At the transition-state theory on optB88-vdW//r2SCAN+rVV10 level, the reaction [CH3O3S]* + Ru(tmm)(CO)3 → [CH3O3S]Ru(tmm)(CO)2* + CO (Ru(tmm)(CO)3 = tricarbonyl(trimethylenemethane)ruthenium) at a full inhibitor layer of methanesulfonic acid (bound by MeSO3H + OH* → CH3SO3* + H2O; 3.4 per nm²) on amorphous SiO2 with 4.1×10¹⁴ OH/cm² (1.45 nm² surface unit cell, gas-phase pressure of 10 Pa) (remark: not checked against measurements; one patch of a glass that a learned potential made; the slab has a lower form; with estimated vibrations) shows a log10[k_des(product) (s⁻¹)] at 250 °C of 12.9.